gaseous Li(dmae), name: (2-dimethylaminoethoxo)lithium
functional: ωB97X-D3(BJ)
distance between the lithium and oxygen atoms: 1.697 Å
distance between the lithium and nitrogen atoms: 2.030 Å
N-Li-O bond angle: 97 degrees